{"formula": "Co(0001) (clean surface)", "case": "surface Co atom (bonded to 9 Co, and to C of the adsorbate; 0.1 Å above the adsorbate-free surface's top heavy atom; one of 3 alike) beside the adsorbed product of the step NMe2* → NMe* + CH3* (earlier: NMe2 is adsorbed alone), coverage 1.19 per nm²", "xc": "r²SCAN+rVV10", "remark": "the product may have lower forms", "minimum bond distance r_min(Co–Co) [Å]": 2.42, "d_max(Co–Co) [Å]": 2.49, "surface–adsorbate Co–C bond length [Å]": 2.18}